Simulation summary

delafossite silver gallium oxide (R3̄m)
functional: DFT-HSE06
median energy of the optical transitions: 6.876 eV

double perovskite strontium aluminum niobate
functional: evGW0@r²SCAN
median energy of the optical transitions: 11.32 eV

LiO (lithium peroxide) (P4₂/mnm)
functional: mTASK
median energy of the optical transitions: 12.91 eV

SnSe2 (Fd-3m)
functional: r²SCAN+D3(BJ)
median energy of the optical transitions: 4.777 eV
energy relative to the octahedral (1T) structure: 5.63 meV/atom

Mg₅ZnO₆ (P6̄m2)
functional: TASK
median energy of the optical transitions: 13.13 eV

NaCuAl₂O₄ (R3̄m), 1/1 SL
functional: LAK
median energy of the optical transitions: 10.99 eV